Simulation summary

compound; symmetry; theory; near-Fermi-level density of states (DOS, window half-width ≈ 0.2 eV) [states/eV per atom]; ⟨v_F⟩ [10⁵ m/s]
MoCu2; I4/mmm; optB88-vdW; 0.670; 5.124